Calculated properties

## O dangling bond (backed by one Si) near the interface of SiO2 on the polar faces of 4H-SiC, 3.3 Å into the amorphous SiO2 from interface 1, the Si face, (0001), of 4H-SiC against SiO2, total charge 0, reaction: O-H + H′2 → O-H′ + HH′
r²SCAN+rVV10 results
remark: one path at one site in one model; the same calculation in HSE06 missed its lab check
forward activation energy: 3.08 eV
reverse reaction barrier: 3.12 eV
E_FS − E_IS: -0.05 eV